DFT results

1. Nb2Cu [P4/mmm, No. 123], at the lattice parameters of Ga2Cu: PET-OMat-S (machine-learned potential) B0 201 GPa
2. TaO2 [Pa-3]: SevenNet-l3i5 (machine-learned potential) B0 232 GPa